Simulation summary

Calculations on SrCaIrGaO6 (Cm) (+1% uniaxial strain along [001]) with DFT (PBEsol) yield a highest spin magnetic moment among all atomic sites of 0.902 μB, an energy relative to the unstrained structure of 0.681 meV atom⁻¹ and a uniaxial stress σ (positive in tension) of 2.080 GPa.

With r2SCAN meta-GGA, we obtain for monoclinic PtCo2 (Cm, No. 8) a reflectance R at λ = 589 nm of 69.51 %, a real part of the complex refractive index at 589 nm of 3.196, an optical constant k at λ = 589 nm of 4.932, a real part of the complex refractive index at 193 nm of 1.084 and an optical constant k at λ = 193 nm of 1.750.